Compound, Symmetry, Method, Volume [Å³/atom]
GaSi2GeC3N, "Pm, #6", GGA-PBEsol, 10.9